Calculated properties

Ru(CO)5 adsorbed on the Al-terminated RuAl(100) surface pre-covered by 16.1 H nm⁻², 1.61 nm² cell / RPBE//rev-vdW-DF2 (remark: the same calculation in rev-vdW-DF2 missed its lab check on clean surfaces) / adsorption energy, with more negative values meaning stronger binding: -0.60 eV / adsorption energy difference from the bare surface (positive if weaker): -0.19 eV
amorphous mixed oxide of indium, gallium and zinc in the atomic proportions 3:1:1, O atom (bonded to 3 In and 1 Zn; 3.00 Å from the defect) at an O vacancy (charge +2; the missing O was bonded to 3 In and 1 Zn; nearest metals In at 2.2 Å, In at 2.4 Å, Zn at 2.7 Å, In at 2.7 Å and Zn at 2.9 Å) / HSE06 on r2SCAN geometries (remark: such values missed their lab check; a learned potential made the glass) / ¹⁷O quadrupole coupling constant (C_Q): 2.93 MHz
F_O in amorphous Ga-Zn oxide (Ga:Zn = 5:1), at an O site originally bonded to Ga at 1.90 Å, Ga at 1.92 Å, Zn at 2.01 Å, Zn at 2.12 Å / HSE06 (relaxed in HSE06) (remark: a learned potential made the glass; not checked against measurements; one site in one model; includes a lasting rearrangement of the glass) / Fermi level, counted upwards from the conduction band minimum, at which the ion takes two electrons and parts into a neutral O vacancy and a distant ion (charge +1): 0.34 eV
the C40 VSi2(0001) / 7 atomic planes of Ta-terminated rock-salt TaN(111) / C40 VSi2(0001) junction, listed from the bottom up, matched at 3:7:3 surface cells, strained by up to 3.1%, each crystal's close-packed rows turned from the last one's by 18° then 18° / r2SCAN (remark: this method missed its lab check; an idealized interface) / lower-interface work of adhesion, VSi2/TaN: 4.68 J/m²
PbTe (space group Fm-3m), cleavage on the (110) plane, cut between atomic planes 2.31 Å apart, with Pb and Te outermost on both sides / r2SCAN (remark: not checked against measurements; may depend on the slab's thickness) / relaxed W_sep (1×1 cell, total for the two surfaces): 0.727 J/m²
regular Si-Si bond with added 2 H near the interface of SiO2 on relaxed Si0.25Ge0.75(001), 0.7 Å into the Si0.25Ge0.75 from interface 2 / HISS (remark: one site in one model; one charge is only metastable; the passivant doesn't stay bonded at the defect; the same calculation in HSE06 missed its lab check) / ε(+2/0) − E_VBM, Si0.25Ge0.75: -1.36 eV
bare non-crystalline Al2O3, C atom (in C2H5; bonded to 3 H and C) of reacted ZnEt2 (split into C2H5Zn (on O) and C2H5 (on Al)), coverage 0.90 per nm² / r2SCAN+rVV10 (remark: one small patch, and a learned potential made the glass; other products may be lower) / min. C-H bond distance: 1.09 angstrom / distance from C to its farthest bonded H neighbor: 1.10 angstrom / d(C–C): 1.54 angstrom / height above the topmost non-hydrogen atom of the adsorbate-free surface: 1.7 angstrom
gallium arsenide (GaAs), pair made of Li at an interstitial site and a Ga-on-As antisite (Li_i–Ga_As), charge 0, Cs but nearly C3v symmetry, local vibrational mode: the 3rd highest of 4 / r2SCAN / fractional contribution of the defect's lithium atom to the kinetic energy of the mode: 0.85 / mode kinetic energy fraction on As at 2.54 Å from the defect Li atom (higher value of 2 such neighbors): 0.06 / fraction of the mode's kinetic energy on an As atom 2.54 Å from the defect's Li (smaller fraction of 2 such atoms): 0.04 / vibration angle of the defect's Li atom from a ⟨110⟩ direction: 8 deg
bare monoclinic HfO2(001), C atom (in C5H7O2; bonded to 3 H and C; one of 2 alike) of reacted acetylacetone (enol) (split into C5H7O2 (on Hf) and H (on O)), coverage 0.95 per nm² / PBEsol ΔSCF on r2SCAN+rVV10 geometries (remark: not checked against measurements; the surface is metastable, as it has a lower form; other products may be lower) / C 1s chemical shift relative to C bonded to 3 H and C in gas-phase Hacac, mean of 2 such atoms: -0.13 eV
Cu at a Σ = 5 (001) twist boundary in fcc Al, one solute atom per 0.80 nm² / RPBE (remark: the same calculation in r2SCAN missed its lab check) / segregation energy at the preferred site with respect to the substitutional position in bulk Al (negative = exothermic): -0.22 eV
CoF on Co/Si-terminated CoSi2(110) / r2SCAN+rVV10//rev-vdW-DF2 (remark: the same calculation in rev-vdW-DF2 missed its lab check; some starts fell apart, so it may be short-lived) / formation energy relative to Co(s), HF(g) and H2(g): -0.28 eV
CaF2(111), reaction Ca* + 2 F* + CH3OH(g) → Ca vacancy + CaF(OCH3)(g) + HF(g) at a top Ca atom (originally bonded to 7 F), 1.52 nm² cell / rev-vdW-DF2//r2SCAN+rVV10 (remark: r2SCAN+rVV10 missed its lab check on which materials etch) / overall reaction energy per removed atom: 6.57 eV
bare Au(111), ordered monolayer of the amine C12H27N (R-NH2 → RNH2*, R = dodecyl), 3.92 molecules per nm², 2 per cell / rev-vdW-DF2 (remark: this kind of calculation missed its lab check; such tilts were far too large; without the herringbone reconstruction) / mean polar angle of the tail axes w.r.t. the surface normal: 49 deg
gallium nitride (GaN), Be at an interstitial site (Be_i), charge +2, C3v symmetry, local vibrational mode: the 3rd highest of 3, 2-fold degenerate, in a phonon gap / RPBE at r2SCAN's lattice (remark: its lab check passed, but had no case like this) / harmonic frequency ω: 444 cm⁻¹
substitutional Si on the Ge site in a freestanding puckered GeS monolayer / rev-vdW-DF2 / equilibrium charge state at midgap: 0.00 e
OH-terminated m-ZrO2(-111) (4.5 bridging OH nm⁻²), C atom (bonded to 3 H and O) of intact adsorbed SiMe3(OMe), coverage 0.75 per nm² / PBEsol ΔSCF on r2SCAN+rVV10 geometries (remark: its lab check passed, but had no case like this; a bond of the surface opens) / C 1s binding energy (referenced to the vacuum level of the adsorbate-free surface, calibrated to one measured line): 291.07 eV
tantalum nitride (TaN) (space group P-62m), Mn diffusing interstitially / RPBE on r2SCAN geometries (remark: not checked against measurements; a lower path may be missing) / migration energy along [001]: 1.36 eV / upper bound on the migration barrier for three-dimensional diffusion: 1.70 eV
MoO2Br2(ads) → MoO2Br(ads) + Br(ads) on Mo3Si(110) (Si termination, Mo precoverage 17.7 nm⁻²), 1.35 nm² cell / rev-vdW-DF2 (remark: this method missed its lab check on clean surfaces' barriers) / ETS − E(gas-phase reactant): -7.48 eV
H_i in a supercell of a-ZrO2 between TiN(001) electrode slabs with an added 5.2 O per nm², 2.7 Å inside the electrode from interface 1, 8.6×10¹³ per cm² / LAK (remark: one site in one model; not checked against measurements) / formation energy with the electron reservoir at the electrode Fermi level and H2 molecules as the atomic reservoir: 2.55 eV
single Cl adatom on a free-standing WS2 (2H) monolayer at 2% biaxial compression / HSE06 (remark: a charge is only barely stable; such values missed their lab check) / (1+/0) CTL above the VBM: 0.10 eV / donor ionization energy (1+/0): 2.45 eV / (+1/0) transition level referenced to vacuum: -5.93 eV
the aqueous cleavage of the Si-O bond of SiF3-OZr(OH)3 (a cluster model of a silicate of Zr) by water (helped by H3PO4), 3 further explicit waters, etchant at 1 mol/L, associative path / LC-ωPBE-D3(BJ)/SMD//B3LYP-D4 (remark: this method missed its lab check; the metal has fewer neighbors than in many solids, so may react far more easily than its film; the metal may hold too few waters; forms with a further bridge, which can be much lower, were left out) / overall free-energy barrier ΔG‡ (25 °C, largest climb from the reactants or any earlier minimum, even an off-pathway one): 49.5 kJ mol⁻¹ / log10 of the Eyring rate constant per bond (s⁻¹) at 25 °C and 1 M etchant: 4.1
4H-polytype SiC(0001) with every topmost Si atom bearing one OH, ordered monolayer of the silanetriol C2H8O3Si (O-H* + R-Si(OH)3 → O-Si(OH)2R* + H2O, R = ethyl), 4.88 molecules per nm², 2 per cell / BEEF-vdW on rev-vdW-DF2 geometries (remark: not checked against measurements; on the hexagonally stacked one of this polytype's two terraces; the silanes aren't cross-linked) / SAM formation energy per molecule vs the unfunctionalized surface and gas-phase precursor (negative if exothermic): 0.59 eV
gaseous CuCl(SMe2), name: chloro(dimethyl sulfide)copper / binary-encounter-Bethe (BEB) theory on G0W0 levels//ωB97X-D3(BJ) (remark: not checked against measurements) / total electron-impact ionization cross section Q_ion(10 eV): 0.207 Å² / total electron-impact ionization cross section Q_ion(12 eV): 1.01 Å² / total electron-impact ionization cross section Q_ion(15 eV): 2.51 Å² / total electron-impact ionization cross section Q_ion(20 eV): 5.53 Å² / total electron-impact ionization cross section Q_ion(30 eV): 10.3 Å² / total electron-impact ionization cross section Q_ion(50 eV): 14.8 Å²
hydroxylated wurtzite ZnO(0001) with a bridging OH density of 5.6 × 10¹⁴ cm⁻², Hf atom (bonded to 4 N, and to 2 O of the surface) of intact adsorbed Hf(NMe2)4, coverage 0.92 per nm² / PBEsol ΔSCF on r2SCAN+rVV10 geometries (remark: not checked against measurements; the slab has an unscreened polarization field; a bond of the surface opens; less sure for a transition metal in a compound) / ΔEb(Hf 4f7/2) with respect to Hf with 4 N nearest neighbors in gaseous Hf[N(CH3)2]4: -1.65 eV